DFT results

Q: What does DFT-r2SCAN give for an O atom (bonded to 1 In and 2 Ga; 3.38 Å from the defect) at an O vacancy holding one H (charge -1; as H on metal; the missing O was bonded to 2 In and 2 Ga; nearest metals In at 1.6 Å, In at 2.1 Å, Ga at 2.2 Å, Ga at 2.3 Å and Zn at 3.4 Å) in amorphous indium gallium zinc oxide with an atomic ratio of In:Ga:Zn = 2:3:1 (remark: not checked against measurements; a learned potential made the glass; metals trap two of the electrons, and in HSE06 such forms are almost never as stable as charge +1; without the cell's charged background, about 0.2 eV higher per unit of positive charge; with the core hole its sign may differ)?
A: The ΔE$_B$(O 1s, initial state) with respect to the pristine-film O average is 0.04 eV and the initial-state O 1s core-level binding energy shift relative to the same atom in the defect-free structure is 0.06 eV.

Q: What does DFT-r2SCAN give for tetragonal TiO$_2$ (#136) (rutile-type structure, shear on (001) along [010], other stresses relaxed) (remark: past the first instability in r2SCAN)?
A: The length of the most stretched Ti–O bond at 3.5% shear strain is 1.981 Å, the length of the most stretched Ti–O bond at 7% shear strain is 1.982 Å, the length of the most stretched Ti–O bond at 10.5% shear strain is 1.983 Å, the length of the most stretched Ti–O bond at 14% shear strain is 1.986 Å, the length of the most stretched Ti–O bond at 17.5% shear strain is 1.992 Å and the length of the most stretched Ti–O bond at 21% shear strain is 2.002 Å.

Q: What does r2SCAN+rVV10//rev-vdW-DF2 give for the reaction Ni(tmeda)Cl2* + SiCl3* → Ni(tmeda)Cl* + SiCl4* on Ni/Si-terminated NiSi(010) (axes b < a < c) (tmeda: tetramethylethylenediamine) (remark: the same calculation in rev-vdW-DF2 missed its lab check)?
A: The reaction barrier referenced to the separately adsorbed reactants is 1.88 eV.

Task: estimate the optB88-vdW//rev-vdW-DF2 result for HI adsorbed on Ru(0001) precovered with 1.3 dmpd per nm² (1.59 nm² cell, dmpd: 2,4-dimethylpentadienyl) (remark: the same calculation in rev-vdW-DF2 missed its lab check on clean surfaces; an adsorbed state may be short-lived).
Answer: adsorbate binding energy (negative = attractive) -0.80 eV

Q: What does rev-vdW-DF2 give for a single Na adatom on a WSe$_2$ monolayer (remark: the same calculation in r2SCAN+rVV10 missed its lab check on barriers)?
A: The E$_a$ for hopping along the fast-diffusion direction is 0.047 eV.

Task: estimate the DFT-HSE06 result for Mg on Ga's site next to interstitial F in wurtzite GaN (P63mc) (charge -1, spin 1/2, about Cs symmetry, nucleus: Ga with 4 N at 1.95 to 1.96 Å, 2.7 Å from the atom with the most spin) (remark: the isotropic part lacks core polarization).
Answer: principal value of A(⁶⁹Ga) closest to zero -23.3 MHz, intermediate-magnitude principal value of the ⁶⁹Ga hyperfine tensor -24.9 MHz and ⁶⁹Ga A-tensor eigenvalue of largest magnitude -25.9 MHz

Q: What does r2SCAN+rVV10//rev-vdW-DF2 give for N adatom overlayer on Si/Ti-terminated Ti$_5$Si$_3$(0001) (slab area 1.44 × 10⁻¹⁴ cm² per cell) (remark: not checked against measurements; run without spin, with rev-vdW-DF2's change with spin added; the program warned about an electronic state)?
A: The E$_{form}$ per adsorbate (mean, 0.7 nm⁻², N$_2$(g) reference) is -4.48 eV.

Q: What does r2SCAN+rVV10 give for the reaction O-H* + AlEt3 → O-AlEt2* + C2H6 (first ligand exchange) on La$_2$O$_3$ (0001) (hexagonal, hydroxylated, 10.0 OH/nm²) (slab model with a 1.20 nm² lateral cell) (remark: this method missed its lab check on barriers)?
A: The energy barrier measured from the adsorbed state is 0.55 eV, the relative energy of the transition state (zero = separated reactants) is -1.90 eV and the activation energy of the reverse reaction starting from the adsorbed products is 1.90 eV.